Computed values

Task: estimate the PBEsol result for Al3Ta3N8 (space group Pm) (-0.75% biaxial strain in the (001) plane).
Answer: distance from N to its farthest first-shell neighbor 2.170 Å and relative change in the (001) interplanar spacing 0.730 %

Q: What does HSE06@PBE give for WO3 (space group Cmcm, #63) (ε_[100] = -3%, uniaxial)?
A: The theoretical Eg is 3.00 eV.
Experiment gives unstrained WO3 (phase not stated) a band gap of 2.7 eV (indirect, approximate).

Q: What does PBE+D3(BJ) give for ilmenite-type SnCaO3 (P = 12 GPa) (remark: doubtful)?
A: The hole effective mass mh* harmonically averaged over directions is 2.048 mₑ.

Task: estimate the PBE0@PBE result for GeSi2N4 (space group P2_1/m, #11) (+0.5% isotropic strain within the (100) plane).
Answer: theoretical Eg 5.62 eV

Task: estimate the LDA result for Hg2Cd2SeSTe2 (space group Pmm2).
Answer: volumetric mass density 6.962 g/cc, mean nearest-neighbour (NN) spacing 2.627 Å, unit-cell parameter a 4.381 Å, length of lattice vector b 17.56 Å, c-axis length 6.154 Å and mean distance d_avg of the 4 nearest atoms from the Cd site 2.672 Å

Task: estimate the r2SCAN result for Ag3Sb (space group Pmmn).
Answer: theoretical Eg 0.00 eV
When Ag3Sb (phase not stated) is measured, the band gap is 0 eV (metallic, no gap).

Q: What does PET-OMat-S (machine-learned potential) give for simple cubic Sn?
A: The maximum zone-centre phonon frequency ω_max of the modelled cell is 110.3 cm^-1.

Q: What does PBEsol give for wurtzite ZnO (space group P6_3mc, #186) (ε_[11-20] = +0.75%, uniaxial)?
A: The unit-cell parameter a is 3.228 Å, the c-axis length is 5.204 Å, the volumetric mass density is 5.726 g/cc, the mean nearest-neighbour (NN) spacing is 1.970 Å, the minimum first-shell distance around O is 1.970 Å and the distance from O to its farthest first-shell neighbor is 1.977 Å.
As measured, unstrained ZnO (hexagonal (6mm), P63mc) has a density of 5.68 g/cm³ (single crystal). As measured, unstrained ZnO (wurtzite, P63mc) has a = 3.249, c = 5.207 Å (298 K, natural zincite).